First-principles data

* rock-salt zirconium nitride (space group Fm-3m, No. 225), Li on the Zr site (LiZr): r²SCAN (remark: not checked against measurements) biaxial strain coefficient of the formation energy, (001) plane, tensile strain positive 87 meV/%, slope of defect formation energy vs. axial tensile strain, uniaxial stress in the [100] direction 36 meV/%
* m-hafnium oxide, In on the Hf site neighboring Nb on the Hf site (InHf–NbHf), charge-state-specific ground-state geometry: HSE (remark: the supercell may bias an open shell's anisotropy; not checked against measurements) slope of defect formation energy vs. (001) biaxial tensile strain, charge state -1, Fermi level at VBM -36 meV/%, strain derivative of the defect formation energy under uniaxial tension along [100], charge state -1, Fermi level at the VBM -43 meV/%
* zircon-type ZrSiO4, F on the O site neighboring Y on the Zr site (FO–YZr), charge-state-specific ground-state geometry: HSEsol (remark: the supercell may bias an open shell's anisotropy; not checked against measurements) slope of defect formation energy vs. (001) biaxial tensile strain, charge state +1, Fermi level at VBM -149 meV/%, minimum ∂E_form/∂ε over orientations, uniaxial tension along [100] with lateral relaxation, charge state +1, Fermi level at Ev -95 meV/%, maximum strain derivative of the defect formation energy over orientations, uniaxial tension along [100], charge state +1, Fermi level at the VBM -46 meV/%
* C-type scandium oxide, N on the O site neighboring N on the O site (NO–NO), charge-state-specific ground-state geometry: DD-r²SCAN (remark: the supercell may bias an open shell's anisotropy; not checked against measurements) minimum dE_f/dε over defect orientations for biaxial tensile strain in the (001) plane, q = +2, EF at the VBM -150 meV/%, biaxial strain coefficient of the defect formation energy ((001) plane, tensile positive), highest value over all orientations, charge state +2, Fermi energy at the valence-band edge 25 meV/%, minimum ∂E_form/∂ε over orientations, uniaxial tension along [110] with lateral relaxation, charge state +2, Fermi level at Ev -58 meV/%, maximum strain derivative of the defect formation energy over orientations, uniaxial tension along [110], charge state +2, Fermi level at the VBM 55 meV/%
* beta-Ga2O3 (space group C2/m), C on O's site next to Fe on Ga's site, in its lowest form at each charge: r²SCAN (remark: the supercell may bias an open shell's anisotropy; not checked against measurements) slope of defect formation energy vs. (001) biaxial tensile strain, charge state +1, Fermi level at VBM -215 meV/%, strain derivative of the defect formation energy under uniaxial tension along [100], charge state +1, Fermi level at the VBM -88 meV/%
* cubic yttrium oxide, Hf on the Y site neighboring a native O interstitial (Hf_Y–O_i), charge-state-specific ground-state geometry: HSE (remark: the supercell may bias an open shell's anisotropy; unreliable, as a carrier is only weakly bound; not checked against measurements) minimum dE_f/dε over defect orientations for biaxial tensile strain in the (001) plane, q = -2, EF at the VBM -40 meV/%, biaxial strain coefficient of the defect formation energy ((001) plane, tensile positive), highest value over all orientations, charge state -2, Fermi energy at the valence-band edge -37 meV/%, minimum ∂E_form/∂ε over orientations, uniaxial tension along [110] with lateral relaxation, charge state -2, Fermi level at Ev -33 meV/%, maximum strain derivative of the defect formation energy over orientations, uniaxial tension along [110], charge state -2, Fermi level at the VBM 1 meV/%
* rutile germanium dioxide (space group P42/mnm, No. 136), Hg on the Ge site (HgGe), charge-state-specific ground-state geometry: r²SCAN (remark: the supercell may bias an open shell's anisotropy; not checked against measurements) rate of change of formation energy with (001) in-plane biaxial tensile strain at charge 0 -167 meV/%, strain coefficient of the formation energy for uniaxial stress along [100], tension positive, charge state q = 0 -44 meV/%
* rutile tin dioxide (space group P42/mnm, No. 136), Pd on the Sn site (PdSn), charge-state-specific ground-state geometry: HSEsol (remark: the supercell may bias an open shell's anisotropy; not checked against measurements) slope of defect formation energy vs. (001) biaxial tensile strain, charge state +1, Fermi level at VBM 126 meV/%, strain derivative of the defect formation energy under uniaxial tension along [100], charge state +1, Fermi level at the VBM 25 meV/%
* quartz (silica) (space group P3221, No. 154), Sn on the Si site neighboring Cu at an interstitial site (Sn_Si–Cu_i), charge-state-specific ground-state geometry: DD-r²SCAN (remark: the supercell may bias an open shell's anisotropy; not checked against measurements) slope of defect formation energy vs. (001) biaxial tensile strain, charge state +2, Fermi level at VBM -89 meV/%, minimum ∂E_form/∂ε over orientations, uniaxial tension along [100] with lateral relaxation, charge state +2, Fermi level at Ev -105 meV/%, maximum strain derivative of the defect formation energy over orientations, uniaxial tension along [100], charge state +2, Fermi level at the VBM 17 meV/%
* alpha-alumina, Mg on the Al site neighboring Mg on the Al site (MgAl–MgAl), charge-state-specific ground-state geometry: HSE (remark: the supercell may bias an open shell's anisotropy; not checked against measurements) slope of defect formation energy vs. (001) biaxial tensile strain, charge state -1, Fermi level at VBM -337 meV/%, minimum ∂E_form/∂ε over orientations, uniaxial tension along [100] with lateral relaxation, charge state -1, Fermi level at Ev -134 meV/%, maximum strain derivative of the defect formation energy over orientations, uniaxial tension along [100], charge state -1, Fermi level at the VBM -101 meV/%